Computed values

* ordered Mg0.25Cd0.25Hg0.5S (Pm, #6): GGA-PBEsol lowest q = 0 optical phonon frequency ν_opt (minus sign if imaginary) 24.10 cm-1